First-principles data

With HSE06 on r2SCAN geometries, we obtain for an O atom (bonded to 1 In and 3 Zn at 2.01 to 2.19 Å) in amorphous InGaZnO4 (cooled at 270 K/ps) (defect-free, quenched sample 5) (remark: such values missed their lab check; a learned potential made the glass) a ¹⁷O quadrupole coupling C_Q (eQV_zz/h) of -2.14 MHz.